Simulation summary

r2SCAN+rVV10 predicts that C12H24Br2FeN24O6 in P-1 has an electron density of states mass of 9.0 m_e, an effective density of conduction states at 300 K of 6.7e+20 per cm³, a distance to the next conduction band of 0.00 eV, a hole mass of 17 m_e, a hole density of states mass of 8.7 m_e and an effective density of valence states at 300 K of 6.5e+20 per cm³.
r2SCAN+rVV10 gives ZnIn2SnAs4 in I-42m, #121 an electron mass (in the ab plane) of 0.024 m_e and an electron mass (along c) of 0.027 m_e.